First-principles data

compound & space group & case & method & remark & result \\
\hline
amorphous indium gallium zinc oxide with an atomic ratio of In:Ga:Zn = 1:1:2 & - & O atom (bonded to 2 In and 1 Zn; 3.92 Å from the defect) at interstitial H (charge -1; as a hydroxyl; nearest metals Zn at 2.5 Å, Zn at 2.5 Å, Zn at 2.7 Å, Ga at 2.8 Å and In at 3.1 Å) & HSE06 on r2SCAN geometries & such values missed their lab check; a learned potential made the glass; it may ionize in a larger cell; metals trap two of the electrons, and in HSE06 such forms are almost never as stable as charge +1; includes a lasting rearrangement of the glass & C_Q(¹⁷O) 3.99 MHz \\
hydroxylated monoclinic HfO2(001) slab carrying 7.6 bridging OH groups per square nanometer & - & band of the Hf-Cl stretch of Cl bonded to Hf (one mode per cell) at the reacting site after the step O-H* + O-HfCl3* → (O)2HfCl2* + HCl (earlier: HfCl4 binds at O-H and loses Cl as HCl; one surface proton had also moved), cell area 1.1 nm² & GGA-PBEsol & not checked against measurements; the product may have lower forms; less sure, as it couples to atoms that were held & infrared intensity per cell for polarization perpendicular to the surface 14 km/mol \\
amorphous SrTiO3 network & - & reaction Sr-O + HF → Sr-F + H-O of one molecule with one Sr-O bond, at one 2.66 Å bond picked for a low transition state, with the attacked Sr bonded to 7 O, and the leaving O to 1 Ti and 3 Sr at angles of 81°, 107° and 136° to the bond, before the molecule comes & r2SCAN+rVV10 & a learned potential made the glass & atoms-in-molecules (AIM) charge on the Sr undergoing attack 1.60 e; atoms-in-molecules (AIM) net charge of the leaving oxygen -1.29 e \\
gas-phase conversion of Nb(CH3)3Cl2 to Nb(NH2NH)(CH3)3Cl via protonolysis by N2H4 with release of HCl & - & - & PW6B95-D3(BJ)//ωB97X-D3(BJ) & the same calculation in ωB97M-V missed its lab check on transition metals' reaction enthalpies & reaction enthalpy ΔH_r (298 K) 9.5 kJ/mol \\
4H-SiC & P6_3mc, #186 & oxygen–scandium defect pair (O_{i}–Sc_{Si}), 4H polytype, charge -1, Cs symmetry, local vibrational mode: the 3rd highest of 3, in a phonon gap & RPBE at r2SCAN's lattice & its lab check passed, but had no case like this & harmonic wavenumber ν̃ 644 cm^-1 \\
unbroken Si-O bond near the HfO2-on-Si(001) interface & - & 0.1 Å into the Si from interface 2, the lower (001) face of Si against HfO2, total charge 0, reaction: Si-O + H2 → Si-H + H-O & HISS + transition-state theory with a kT/h prefactor & one path at one site in one model; the products have a lower arrangement; not checked against measurements & decadic logarithm of the ZPVE-corrected rate constant of the reverse reaction in s⁻¹ at 125 °C 3.7; decadic logarithm of the ZPVE-corrected rate constant of the reverse reaction in s⁻¹ at 400 °C 7.7 \\
CHF3 on clean Pd(111) & - & molecular adsorption, coverage 0.95 nm⁻² & r2SCAN+rVV10 & - & deformation energy of the surface 0.00 eV; adsorbate preparation energy 0.00 eV; interaction energy between the deformed adsorbate and the deformed surface -0.32 eV; nonlocal dispersion contribution to the adsorption energy -0.20 eV; ΔZPVE upon adsorption 0.00 eV; top harmonic vibrational wavenumber of the adsorbate 3000 cm^-1 \\
clean AlN(10-10) surface & - & reaction NH3(g) → NH2* + H* (dissociative adsorption; NH2 goes to the Al atom and H to the N atom) at two top atoms that face each other across a trough (bare Al and bare N), 1.23 nm² surface cell & HSE06-D3(BJ)//r2SCAN+rVV10 & not checked against measurements & adsorption energy before reaction, E(adsorbed) − E(separated) -1.96 eV; reaction energy relative to the separated reactants -2.10 eV \\
gaseous Si(SH)3 & - & name: tris(sulfanyl)silicon & G0W0@ωB97X-D3(BJ)//ωB97X-D3(BJ) & not checked against measurements & binding energy of occupied level 7 counted down from the HOMO, degenerate levels counted once 12.1 eV; binding energy of occupied level 8 counted down from the HOMO, degenerate levels counted once 13.5 eV; binding energy of occupied level 9 counted down from the HOMO, degenerate levels counted once 13.9 eV; binding energy of occupied level 10 counted down from the HOMO, degenerate levels counted once 14.6 eV; binding energy of occupied level 11 counted down from the HOMO, degenerate levels counted once 16.6 eV; binding energy of occupied level 12 counted down from the HOMO, degenerate levels counted once 22.7 eV \\
Si–N bond cleavage by H3PO4 at Si(NH2)2-NH in the Si(NH2)2NH(SiH2NH)3 ring (silicon nitride cluster model) in aqueous solution & - & 3 extra explicit H2O, [etchant] = 1 M, associative pathway & PBE0-D3(BJ)/SMD//B3LYP-D4 & this method missed its lab check; the change with temperature is unreliable; ωB97M-V's Si-N barriers are far below those from measured etch rates & base-10 logarithm of the per-bond Eyring rate in s⁻¹ at 80 °C and an etchant concentration of 1 mol L⁻¹ 7.5; base-10 logarithm of the per-bond Eyring rate in s⁻¹ at 160 °C and an etchant concentration of 1 mol L⁻¹ 8.0 \\
wurtzite GaN & P63mc & Fe on Ga's site next to Zn on Ga's site, charge -1, spin 5/2, about Cs symmetry, nucleus: Zn with 4 N at 2.02 to 2.03 Å, part of the defect, 3.17 Å from the atom with the most spin & r2SCAN on HSE06 geometries & the isotropic part lacks core polarization & ⁶⁷Zn Fermi contact parameter a 1.00 MHz; ⁶⁷Zn dipolar hyperfine coupling T (A∥ = a_iso + 2T) 0.40 MHz \\
bare GaP(110) surface & - & etch step *Ga + *PH2 + HCl(g) → *Ga-Cl + PH3(g) (HCl turning PH2 into PH3; once the site has reacted with 2 HCl), 1.25 nm² surface cell & transition-state theory on HSE06-D3(BJ)//r2SCAN+rVV10 & not checked against measurements; a lower path may exist; the products lie above the transition state; the saddle may be that of another motion & log10 of the rate constant (s⁻¹) from the adsorbed state at 25 °C 0.2; log10 of the rate constant (s⁻¹) from the adsorbed state at 250 °C 5.7; log10 of the rate constant (s⁻¹) from the adsorbed state at 600 °C 8.7 \\